DFT results

compound, symmetry, functional, remark, maximum zone-center phonon frequency (no LO-TO splitting) [cm⁻¹]
MgIrAgIn, No. 216, PET-OMAD-S (machine-learned potential), without LO-TO splitting, 259
CuZn2P2O8, No. 2, DFT (PBEsol), without LO-TO splitting, 1068